{"compound": "4H-SiC", "system": "Ga-on-Si substitution neighboring a S-on-C substitution, 4H polytype, charge state +1, Si site: 4 C neighbours at 1.89–1.90 Å, C site: 4 Si neighbours at 1.89 Å", "method": "r2SCAN meta-GGA", "remark": "such values missed their lab check", "initial-state C 1s binding-energy shift from the perfect crystal (mean over 3 atoms 4.1 Å from the defect's centre) [eV]": 0.58}